Calculated properties

reactant complex of the gas-phase ligand exchange Pt(CH3)3Cp + AlCl3 → Pt(CH3)2CpCl + Al(CH3)Cl2, S = 0 by PW6B95-D3(BJ)//ωB97X-D3(BJ) (remark: not checked against measurements) → H_rel (298 K, separated reactants as zero) -93.7 kJ mol⁻¹
amorphous Ru₅₀Ti₅₀ with one added Li atom, relaxed from the largest voids, site-averaged by r²SCAN (remark: a learned potential made the glass) → QB(Li) at the TS of the lowest-Ea hop 0.80 e, volume of the Bader basin of Li at the easiest hop's saddle 3.0 Å^3, on-site magnetic moment of lithium at the saddle point of the lowest-activation-energy hop 0 μB, nearest-neighbour distance of Li at the saddle point of the lowest-barrier hop 2.37 Å
slab model of the orthorhombic Pca21 Hf₀.₅Zr₀.₅O₂ (001) surface (free-standing, 6 cation layers), polar axis c, Hf and Zr in alternate planes, with 1 × (O replaced by NH) on each face per 26 Å² cell, faces named by its polarization as cut by HSE06 on r²SCAN+rVV10 geometries (remark: not checked against measurements; the film left that phase as it relaxed, and what it became depends on the search; rough, as the bare film leaves this phase) → energy per O-to-NH exchange on the clean film by reaction with NH₃ and loss of H₂O (products minus reactants) 1.097 eV
RuSi in Pm3̄m, under (112)[111̄] shear, all other stress components relaxed by r²SCAN (remark: past the first instability in r2SCAN) → strain along the plane normal under 14% shear 4.9 %, strain along the plane normal under 17.5% shear 6.6 %, strain along the plane normal under 21% shear 8.6 %, strain along the plane normal under 24.5% shear 10.7 %, strain along the plane normal under 28% shear 12.9 %, strain along the plane normal under 31.5% shear 15.1 %
bond-breaking step Si₂H₆* → SiH₃SiH₂* + H* on chlorine-precovered ruthenium (0001), 5.9 Cl nm⁻², 1.02 nm² of surface per periodic cell by harmonic transition-state theory on optB88-vdW//rev-vdW-DF2 (remark: the same calculation in rev-vdW-DF2 missed its lab check on clean surfaces' barriers; an adsorbate has partly split; it may split as it lands) → log10 of the forward rate constant in s⁻¹ at 200 °C 13.0, log10 of the forward rate constant in s⁻¹ at 300 °C 13.1, log10 of the forward rate constant in s⁻¹ at 400 °C 13.1
H-Ge(111) surface with each top Ge atom singly terminated, etch step (*Ge)GeH2(OH) + H2O(g) → *GeH + GeH2(OH)2(g) (H2O breaking the last Ge-Ge back bond), computational cell spanning 1.25 nm² in the surface plane by transition-state theory on rev-vdW-DF2//r²SCAN+rVV10 (remark: r2SCAN+rVV10 missed its lab check on barriers) → log10 of the forward rate per vacant site (s⁻¹) from the gas at a reactant partial pressure of 1 Torr and 25 °C -17.2, log10 of the forward rate per vacant site (s⁻¹) from the gas at a reactant partial pressure of 1 Torr and 250 °C -8.8, log10 of the forward rate per vacant site (s⁻¹) from the gas at a reactant partial pressure of 1 Torr and 600 °C -4.3, base-10 logarithm of the first-order rate constant in s⁻¹ for reaction of the adsorbed reactant at 25 °C -12.3, base-10 logarithm of the first-order rate constant in s⁻¹ for reaction of the adsorbed reactant at 250 °C -2.2, base-10 logarithm of the first-order rate constant in s⁻¹ for reaction of the adsorbed reactant at 600 °C 3.1
the reaction H2* + Cl* → HCl* + H* on Si-terminated tetragonal WSi2(112) precovered with 8.0 Cl per nm², 1.24 nm² cell by harmonic transition-state theory on RPBE//rev-vdW-DF2 (remark: the surface itself rearranges; the layer rearranges into a lower form than its reference; the layer has a lower arrangement that the search missed; the barrier may be too high, as the path starts above the reactants' lowest state; may include a further rebuilding of the surface; DFT didn't follow the whole path) → log10(kf/s⁻¹) at 200 °C, per site at unit coverages -9.5, log10(kf/s⁻¹) at 300 °C, per site at unit coverages -6.3, log10(kf/s⁻¹) at 400 °C, per site at unit coverages -4.1
polar orthorhombic (Pca21) ZrO2 with Ba on 3.12% of the cation sites and Mo on 3.12% of the cation sites, stress-free, one quasi-random Zr30BaMoO64 cell, uniform polarization reversal through the tetragonal structure by LDA (remark: the same calculation in r2SCAN+rVV10 missed its lab check; real films switch at far lower fields) → intrinsic coercive field from max. dE/dP along the path, forward switching 8.4 MV/cm, backward intrinsic coercive field (maximum-slope estimate from the switching path) 8.9 MV/cm
a-GaZnO (Ga:Zn = 2:1), Zn atom (bonded to 4 O; 3.13 Å from the defect) at interstitial H (charge -1; as H on metal; nearest metals Zn at 1.6 Å, Zn at 1.7 Å, Zn at 2.8 Å, Ga at 3.0 Å and Zn at 3.1 Å) by LAK on r²SCAN geometries (remark: such values missed their lab check; a learned potential made the glass; usually not the lowest form at this charge) → ⁶⁷Zn quadrupole coupling C_Q (eQV_zz/h) 23.0 MHz
P_In near the Al₂O₃/In-terminated InP(001) interface, IF 1, upper cation-terminated (001) InP face against Al₂O₃, depth 3.0 Å in InP, NN: 4 P by HISS (remark: one site in one model; includes a wider rearrangement of the stack; not converged with the cell's size; the same calculation in HSE06 missed its lab check) → spacing of the (q/q−1) and (q+1/q) charge transition levels, U_eff = ε(q/q−1) − ε(q+1/q), at q = +1 -0.83 eV
clean Si(111) 2×2 surface with Si adatoms, reaction H2S(g) → SH* + H* (dissociative adsorption; SH goes to the Si adatom and H to the Si rest atom) at an adatom and the nearest rest atom (bare Si and bare Si), cell cross-section 1.54 nm² parallel to the surface by RPBE//r²SCAN+rVV10 (remark: not checked against measurements) → energy of adsorption before reaction, with negative values for bound states -0.07 eV, reaction energy ΔE, separated reactants → product -1.87 eV
wurtzite GaN with Sr on 25% of the cation sites and Si on 25% of the cation sites, stress-free, one quasi-random Ga24Sr12Si12N48 cell, single domain by r²SCAN (remark: not checked against measurements) → C11 212 GPa, C12 104 GPa, C13 77 GPa, C33 225 GPa, C44 60 GPa
SiF₃I_ads → SiF₂I_ads + F_ads on silicon-terminated Mo₅Si₃(110) by harmonic transition-state theory on RPBE//rev-vdW-DF2 (remark: the saddle is mainly another motion than the bond's breaking; the reactant is unbound in this method, so this means little) → log10 of the forward rate constant in s⁻¹ at 200 °C 1.0, log10 of the forward rate constant in s⁻¹ at 300 °C 3.0, log10 of the forward rate constant in s⁻¹ at 400 °C 4.3
Ni(iPr-dad)2 adsorbed on Ni/Si-terminated NiSi(111) precovered with 3.9 I per nm², 1.54 nm² cell, iPr-dad: 1,4-diisopropyl-1,4-diazabutadiene by r²SCAN+rVV10//rev-vdW-DF2 (remark: the same calculation in rev-vdW-DF2 missed its lab check on clean surfaces; it binds differently on the clean surface) → change in E_ads with respect to the pristine surface (positive = less strongly bound) 0.79 eV
Nb2N in P-31m, Sn migration by the vacancy mechanism, on Nb's site, paired with a vacancy of Nb by r²SCAN → Bader charge of Sn in the lowest-energy configuration -0.52 e, magnetic moment of Sn in the lowest-energy state 0 μB, ground-state relaxation volume 3.5 Å^3, shortest Sn-Nb distance in the lowest-energy state 2.70 Å, shortest Sn-N distance in the lowest-energy state 3.09 Å
Zn at the coincidence interface of Cu(001) with TiN(001), one solute atom per 0.83 nm², matched at 13:9 surface cells, rotated by 33.7°, TiN strained by 1.5% and 1.5% by GGA-PBEsol (remark: not checked against measurements; an idealized interface, with no sites tried inside the TiN) → segregation energy at the preferred site with respect to the substitutional position in bulk Cu (negative = exothermic) -0.14 eV
wurtzite AlN, C(N)–Ga(Al), charge +1, spin 1, about C1 symmetry, nucleus: N with 4 Al at 1.85 to 1.93 Å, 3.14 Å from the atom with the most spin by HSE06 → integrated p spin density inside the atomic PAW sphere 0.042 electrons
the gas-phase dissociation YH(NEtMe)2⁺ (rearranged) → YH(NEtMe)⁺ (rearranged) + NEtMe by ωB97M-V//ωB97X-D3(BJ) (remark: not checked against measurements) → E_diss at 0 K 2.07 eV
the gas-phase protolysis MoH2Cp2 + (CH3)2NNH2 → MoH(CH3N(CH3)NH)Cp2 + H2 by transition-state theory with Eckart tunneling on ωB97M-V//ωB97X-D3(BJ) (remark: this method missed its lab check on rates) → decadic logarithm of the fraction of reactive collisions in the infinite-pressure limit at 100 °C -42.5, decadic logarithm of the fraction of reactive collisions in the infinite-pressure limit at 200 °C -34.8, decadic logarithm of the fraction of reactive collisions in the infinite-pressure limit at 300 °C -29.8, decadic logarithm of the fraction of reactive collisions in the infinite-pressure limit at 400 °C -26.2
a-InGaO (In:Ga = 2:1), O atom (neighbours Ga at 1.92 Å (which has 5 O), In at 2.12 Å (6 O), In at 2.17 Å (5 O)), undefected host, quenched structure no. 7, broadening width 1 eV, energies corrected to reproduce the experimental peak in ZnO by r²SCAN with half a core hole (remark: such values missed their lab check; a learned potential made the glass) → oxygen K-edge XAS onset (0.25 Mb cross-section threshold) 531.21 eV, O K-edge absorption centroid position in the 528–548 eV window 538.79 eV, O K-edge NEXAFS peak position (1st of 4) 533.5 eV, photon energy of O K-edge absorption peak 2 of 4 537.2 eV, oxygen K-edge NEXAFS peak position (3rd peak out of 4) 540.9 eV, O K-edge XANES peak energy (peak 4 of 4) 546.4 eV
MoS₂ monolayer, recoil ejection of Mo from the surface, PKA: Mo with 6 Mo–S bonds to the surface, depth from topmost atom: 1.56 Å, direction: outward normal, cell: 1.40 nm², temperature: 0 K by r²SCAN molecular dynamics (remark: it probably has to squeeze past another atom; from the kinematics of one elastic head-on hit from behind, so not a sputtering threshold) → minimum He projectile energy E_min for the threshold recoil 133 eV, minimum Ne projectile energy E_min for the threshold recoil 35.6 eV, minimum Ar projectile energy E_min for the threshold recoil 24.6 eV, minimum Kr projectile energy E_min for the threshold recoil 20.5 eV, minimum Xe projectile energy E_min for the threshold recoil 20.9 eV, threshold electron energy for knock-on ejection 572 keV
gaseous MoOCl2, name: dichlorooxomolybdenum by G0W0@ωB97X-D3(BJ)//ωB97X-D3(BJ) (remark: not checked against measurements) → electron binding energy of occupied level 13, numbered downward from the highest with degenerate levels taken together 24.9 eV, electron binding energy of occupied level 14, numbered downward from the highest with degenerate levels taken together 29.2 eV
amorphous Ga2O3, O atom (bonded to 2 Ga; 2.90 Å from the defect) at an O vacancy with one H 2.3 Å away (charge -1; as H on metal; the missing O was bonded to 3 Ga; the metals nearest to the vacant site are Ga at 1.0 Å, Ga at 1.7 Å, Ga at 3.0 Å, Ga at 3.5 Å and Ga at 3.6 Å) by HSE06 on r²SCAN geometries (remark: such values missed their lab check; a learned potential made the glass; metals trap two of the electrons; includes a lasting rearrangement of the glass) → C_Q (e²qQ/h) of ¹⁷O -5.22 MHz
α-cristobalite SiO₂(101) with 2.4 trimethylsilyl-capped oxygen atoms and 2.4 OH groups per nm², band of the umbrella of CH3 bonded to Si (the lower in wavenumber of 2 such; one mode per cell) at the reacting site after the step O-H* + HfCl4 → O-HfCl3* + HCl, cell covering 1.6 square nanometres by rev-vdW-DF2 (remark: such values missed their lab check in r2SCAN+rVV10; one of several forms of this termination; the product may have lower forms) → band position (harmonic approximation) 1196 cm⁻¹
rearranged hydroxyl-terminated (OH) hexagonal La₂O₃(0001) slab in which Br atoms replace 10.0 OH groups per nm², reaction OH(surface) + HBr(g) → Br(surface) + H2O(g), simulation cell with a 1.20 nm² cross-section parallel to the surface by HSE06//r²SCAN+rVV10 (remark: not checked against measurements; a rebuilt layer, which a real surface needn't reach) → mean differential reaction energy over the coverage step from 7.5 per nm² to this coverage -0.76 eV
GaAlSb2 in P-4m2, Bi on Al's site, an ordered alloy by r²SCAN+rVV10 → unpaired-electron count n_unp at a net charge of +2 0.0, unpaired-electron count n_unp at a net charge of +1 1, unpaired-electron count n_unp at a net charge of 0 0.0, Bi local moment for q = +1 (PAW sphere) -0.03 μB
initially bare bixbyite Y2O3(111), after adsorbing 9.3 HBr per nm², 1.94 nm² cell by r²SCAN+rVV10 (remark: a rebuilt layer, which a real surface needn't reach; from a provisional projection) → average O-Y back-bond ICOHP before surface modification (bonds that stay intact, surface O that receives 1 added H) -4.11 eV, final-state average ICOHP of the unbroken back bonds to Y of surface O atoms having 1 added H neighbors -2.81 eV
reactant complex of the gas-phase ligand exchange Ti(N(CH3)2)2Cl2 + BH3 → TiH(N(CH3)2)Cl2 + BH2N(CH3)2, S = 0 by ωB97X-D3(BJ) → B–N distance (bond formed in the reaction) 3.43 Å, bond order (Mayer) of the B–N bond formed on going from reactants to products 0.00
Sr-doped polar orthorhombic (Pca2_1) ZrO₂ with Sr on 3.12% of cation sites, compensating vacancies on 1.56% and uncompensated vacancies on 3.12% of the O sites, zero stress, single Zr₃₁SrO₆₁ SQS, single domain, axis 1 ∥ long axis, axis 3 ∥ P (fluorite reference) by LDA (remark: not checked against measurements) → piezoelectric tensor component e33 -2.13 C/m2, piezoelectric tensor component e31 -0.55 C/m2, piezoelectric tensor component e32 -1.60 C/m2, piezoelectric tensor component e15 -0.03 C/m2, piezoelectric tensor component e24 0.74 C/m2
quartz-type GeO₂, Si(Ge)–Y(Ge), charge -1, C1 symmetry, local vibrational mode: the 6th highest of 7, in a phonon gap by r²SCAN (remark: its lab check passed, but had no case like this; the structure may be metastable in r2SCAN) → Δω_harm (²⁸Si→³⁰Si at defect Si) -3.3 cm⁻¹
Co atom added to borophosphosilicate glass (3 B : 2 P : 14 Si), 0 charge state, average over supercells by PBEsol on r²SCAN geometries (remark: not checked against measurements; the glass is a bond-switching model) → barrier to diffuse 10 Å from its lowest-energy site 1.96 eV
ZrI₄ adsorbed on Al-terminated D023-ZrAl₃(110) by RPBE//rev-vdW-DF2 (remark: the same calculation in rev-vdW-DF2 missed its lab check on binding energies) → harmonic ΔG_ads at 200 °C, 10 Pa 0.15 eV, harmonic ΔG_ads at 300 °C, 10 Pa 0.44 eV, harmonic ΔG_ads at 400 °C, 10 Pa 0.71 eV